Calculated properties

Calculations on BaSi₂ (barium silicide) [P6/mmm] ([11-20] axis strained by +1%, remaining dimensions unchanged) with HSE06 hybrid DFT yield a calculated electronic band gap of 0.00 eV. As measured, unstrained BaSi2 (orthorhombic BaSi2 type, Pnma) has a band gap of 1.3 eV (300 K, indirect).
With r2SCAN meta-GGA, we obtain for La₃Y₃In₂GaGe₃ [C2] a N(E) within ~0.4 eV of EF of 0.681 states/eV per atom, a highest Gamma-point phonon wavenumber of the calculated cell of 180.5 cm-1 and a ΔH_mix relative to LaYGaGe (Amm2) and LaYInGe (Amm2) of 4.611 meV/atom.
With PET-OMAD-S (machine-learned potential), we obtain for MgScPdSn [F-43m] a shear modulus (VRH average) of 22.07 GPa, a Young's modulus E in the Hill approximation of 60.86 GPa, a single-crystal elastic constant C11 of 93.80 GPa, a single-crystal elastic constant C12 of 78.47 GPa, a single-crystal elastic constant C44 of 43.24 GPa and a Poisson's ratio from the Hill-averaged bulk and shear moduli of 0.379.
Calculations on Mg₂ZnO₃ [P3m1] (under 6 GPa pressure) with vdW-DF2 yield a calculated electronic band gap of 2.09 eV.
Calculations on Ca₂P [Pnnm] with WC yield a mean atomic volume of 31.1 Å³ per atom.
With PET-OMat-S (machine-learned potential), we obtain for Mg₂ZnNi [P4/mmm] a mean atomic volume of 15.7 Å³ per atom.
Calculations on InGa₃Al₃Sb₇ [R3m] with PET-OMAD-S (machine-learned potential) (remark: without LO-TO splitting) yield an ω_max(Γ) of 322 cm-1.
With DFT (PBEsol), we obtain for Hf₂V₂C₃N [Pmmm] a density ρ of 9.996 g/cc, an average nearest-neighbour interatomic distance of 2.139 angstrom, a cell parameter a of 3.131 angstrom, a cell length b of 4.305 angstrom, a c-axis length of 6.271 angstrom and an average V-site bond length (6 nearest neighbors) of 2.198 angstrom.
Calculations on BaScGeF [P4/nmm] with r2SCAN meta-GGA (remark: doubtful) yield a directionally averaged hole effective mass (harmonic mean) of 4.923 m_e.
Calculations on PtAu₅ [Cmmm] with r²SCAN+rVV10 yield a N(E) within ~0.2 eV of EF of 0.291 states/eV per atom.
Calculations on Hf6AuSn [Pm-3] with DFT (PBEsol) yield a mean atomic volume of 20.2 Å³ per atom.
With r²SCAN+rVV10, we obtain for Ru₃Co₂Al₅ [P2/m] a mean atomic volume of 12.5 Å³ per atom.